Simulation summary

lepidocrocite-type VO(OH) (space group Cmc2$_{1}$, orthorhombic) / r2SCAN+rVV10 / atomic volume: 9 Å3/atom